Simulation summary

According to TASK on r²SCAN+rVV10 geometries, 2H-WS2 (P63/mmc) substitutionally doped with tantalum to 3.7×10²⁰ cm⁻³ (2% of the tungsten sites) (bulk layered host at its undoped r2SCAN+rVV10 lattice constants, regularly spaced neutral dopants, without spin-orbit effects) (remark: not checked against measurements) has an energy of the conduction valley at 0.25 of the way from K to H relative to the band edge (undoped host) of 0.022 eV and a change on doping in the energy of the conduction valley at 0.25 of the way from K to H relative to the band edge of 0.011 eV.
According to HSE06 on r²SCAN+rVV10 geometries, 2H-WS2 (P63/mmc) with Nb on 4.17% of the W sites (7.7×10²⁰ cm⁻³) (bulk layered crystal, periodic array of neutral dopants, at the undoped r2SCAN+rVV10 lattice, no spin-orbit coupling) (remark: not checked against measurements) has an energy of the conduction valley at 0.25 of the way from K to H relative to the band edge (undoped host) of 0.122 eV and a change on doping in the energy of the conduction valley at 0.25 of the way from K to H relative to the band edge of 0.019 eV.
According to TASK on r²SCAN+rVV10 geometries, 2H-MoSe2:V (P63/mmc, [V] = 5.0×10²⁰ cm⁻³, 3.12% of Mo sites) (bulk layered host at its undoped r2SCAN+rVV10 lattice constants, regularly spaced neutral dopants, without spin-orbit effects) (remark: not checked against measurements) has an energy of the conduction valley at 0.25 of the way from K to H relative to the band edge (undoped host) of 0.033 eV, a change on doping in the energy of the conduction valley at 0.25 of the way from K to H relative to the band edge of -0.012 eV, a depth of the valence valley at K below the valence band edge (undoped host) of 0.330 eV and a change on doping in the depth of the valence valley at K below the valence band edge of -0.061 eV.
According to LAK on r²SCAN+rVV10 geometries, 2H-MoSe2 (P63/mmc) substitutionally doped with nitrogen to 5.0×10²⁰ cm⁻³ (1.56% of the selenium sites) (bulk layered host at its undoped r2SCAN+rVV10 lattice constants, regularly spaced neutral dopants, without spin-orbit effects) (remark: not checked against measurements; its carriers are neither clearly free nor bound) has an energy of the conduction valley at 0.25 of the way from K to H relative to the band edge (undoped host) of 0.172 eV, a change on doping in the energy of the conduction valley at 0.25 of the way from K to H relative to the band edge of -0.082 eV and a depth of the valence valley at K below the valence band edge (undoped host) of 0.313 eV.
At the TASK on r²SCAN+rVV10 geometries level, 2H-WS2 (P63/mmc) substitutionally doped with phosphorus to 3.7×10²⁰ cm⁻³ (1% of the sulfur sites) (bulk layered host at its undoped r2SCAN+rVV10 lattice constants, regularly spaced neutral dopants, without spin-orbit effects) (remark: not checked against measurements) shows an energy of the conduction valley at 0.25 of the way from K to H relative to the band edge (undoped host) of 0.022 eV and a change on doping in the energy of the conduction valley at 0.25 of the way from K to H relative to the band edge of 0.001 eV.
According to LAK on r²SCAN+rVV10 geometries, 2H-WSe2 (P63/mmc) substitutionally doped with niobium to 3.2×10²⁰ cm⁻³ (2% of the tungsten sites) (bulk layered host at its undoped r2SCAN+rVV10 lattice constants, regularly spaced neutral dopants, without spin-orbit effects) (remark: not checked against measurements) has an energy of the conduction valley at 0.25 of the way from K to H relative to the band edge (undoped host) of 0.260 eV, a change on doping in the energy of the conduction valley at 0.25 of the way from K to H relative to the band edge of 0.000 eV, a depth of the valence valley at K below the valence band edge (undoped host) of 0.223 eV and a change on doping in the depth of the valence valley at K below the valence band edge of -0.017 eV.
According to r²SCAN on r²SCAN+rVV10 geometries, 2H-WSe2 (P63/mmc) substitutionally doped with tantalum to 5.0×10²⁰ cm⁻³ (3.12% of the tungsten sites) (bulk layered host at its undoped r2SCAN+rVV10 lattice constants, regularly spaced neutral dopants, without spin-orbit effects) (remark: not checked against measurements) has an energy of the conduction valley at 0.25 of the way from K to H relative to the band edge (undoped host) of 0.255 eV, a change on doping in the energy of the conduction valley at 0.25 of the way from K to H relative to the band edge of 0.012 eV, a depth of the valence valley at K below the valence band edge (undoped host) of 0.225 eV and a change on doping in the depth of the valence valley at K below the valence band edge of -0.041 eV.
At the TASK on r²SCAN+rVV10 geometries level, 2H-MoSe2 (P63/mmc) with As on 6.25% of the Se sites (2.0×10²¹ cm⁻³) (bulk layered crystal, periodic array of neutral dopants, at the undoped r2SCAN+rVV10 lattice, no spin-orbit coupling) (remark: not checked against measurements) shows an energy of the conduction valley at 0.25 of the way from K to H relative to the band edge (undoped host) of 0.032 eV, a change on doping in the energy of the conduction valley at 0.25 of the way from K to H relative to the band edge of 0.016 eV, a depth of the valence valley at K below the valence band edge (undoped host) of 0.330 eV and a change on doping in the depth of the valence valley at K below the valence band edge of 0.188 eV.
At the TASK on r²SCAN+rVV10 geometries level, 2H-WSe2 (P63/mmc) substitutionally doped with tantalum to 3.2×10²⁰ cm⁻³ (2% of the tungsten sites) (bulk layered host at its undoped r2SCAN+rVV10 lattice constants, regularly spaced neutral dopants, without spin-orbit effects) (remark: not checked against measurements) shows an energy of the conduction valley at 0.25 of the way from K to H relative to the band edge (undoped host) of 0.186 eV, a change on doping in the energy of the conduction valley at 0.25 of the way from K to H relative to the band edge of 0.000 eV, a depth of the valence valley at K below the valence band edge (undoped host) of 0.222 eV and a change on doping in the depth of the valence valley at K below the valence band edge of -0.025 eV.
According to TASK on r²SCAN+rVV10 geometries, 2H-MoSe2 (P63/mmc) with As on 2.08% of the Se sites (6.7×10²⁰ cm⁻³) (bulk layered crystal, periodic array of neutral dopants, at the undoped r2SCAN+rVV10 lattice, no spin-orbit coupling) (remark: not checked against measurements) has an energy of the conduction valley at 0.25 of the way from K to H relative to the band edge (undoped host) of 0.032 eV, a change on doping in the energy of the conduction valley at 0.25 of the way from K to H relative to the band edge of -0.002 eV, a depth of the valence valley at K below the valence band edge (undoped host) of 0.330 eV and a change on doping in the depth of the valence valley at K below the valence band edge of -0.028 eV.
According to TASK on r²SCAN+rVV10 geometries, 2H-WS2 (P63/mmc) with Br on 1.56% of the S sites (5.7×10²⁰ cm⁻³) (bulk layered crystal, periodic array of neutral dopants, at the undoped r2SCAN+rVV10 lattice, no spin-orbit coupling) (remark: not checked against measurements; its carriers are neither clearly free nor bound) has an energy of the conduction valley at 0.25 of the way from K to H relative to the band edge (undoped host) of 0.022 eV.
According to r²SCAN on r²SCAN+rVV10 geometries, 2H-WSe2 (P63/mmc) substitutionally doped with niobium to 5.0×10²⁰ cm⁻³ (3.12% of the tungsten sites) (bulk layered host at its undoped r2SCAN+rVV10 lattice constants, regularly spaced neutral dopants, without spin-orbit effects) (remark: not checked against measurements) has an energy of the conduction valley at 0.25 of the way from K to H relative to the band edge (undoped host) of 0.255 eV, a change on doping in the energy of the conduction valley at 0.25 of the way from K to H relative to the band edge of 0.014 eV, a depth of the valence valley at K below the valence band edge (undoped host) of 0.225 eV and a change on doping in the depth of the valence valley at K below the valence band edge of -0.037 eV.